BCl adsorbed on Mo(110)
functional: rev-vdW-DF2
shortest adsorbate-to-substrate B–Mo bond distance: 2.20 Å
internal B-Cl bond length of the adsorbate: 1.77 Å